PBEsol predicts that TiWTe₈ in P422 (remark: doubtful) has a G_VRH of 21.84 GPa, a Young's modulus (Voigt–Reuss–Hill average) of 55.62 GPa, a c11 of 94.41 GPa, a c12 of 22.14 GPa, a c13 of 10.66 GPa and a c33 of 93.24 GPa.

PET-MAD-S 1.6 (machine-learned potential) predicts that Th₂Al in I4/mcm has a c44 of 27.73 GPa, a polycrystalline Poisson's ratio ν (Hill average) of 0.310, a longitudinal sound velocity vl (polycrystalline) of 3.041 km/s, a S-wave velocity of the polycrystalline material of 1.595 km/s and a Debye temperature (elastic) of 174.3 K.

PBE+D3(BJ) gives an ultrathin sheet of TaSSe in R3m (3 layers) a mean nearest-neighbour distance of 2.512 Å, a vertical height h between the lowest and highest atoms of 15.54 Å and an average layer-to-layer distance of 6.144 Å.

revPBE gives HfVTi₂Si₈ in Cm (remark: doubtful: it includes the strain energy of another functional's geometry) an excess enthalpy over a mechanical mixture of C2/m HfTiSi₄ and C2/m VTiSi₄ of 9.251 meV atom⁻¹.

PBE gives the (001) surface of Na3HF2 in C2/m (12.7 Å film) an ionization potential (IP) of 4.6 eV.

HSE06 gives an ultrathin sheet of ordered Sn₀.₅Ge₀.₅CrTe₃ a largest local magnetic moment (spin contribution) of 3.384 Bohr magnetons.

BLYP predicts that the (111) surface of Mo (8.1 Å film) (remark: doubtful: it includes the strain energy of another functional's geometry) has a γ_surf of 2.4 J m-2. In the lab, Mo (bcc, Im-3m) shows a mean surface energy of 2.2 J/m².

MACE-MPA-0+D3(BJ) (machine-learned potential) predicts that Ba₄HfSnPb₂O₁₂ in I4/mmm has a B0 of 127 GPa.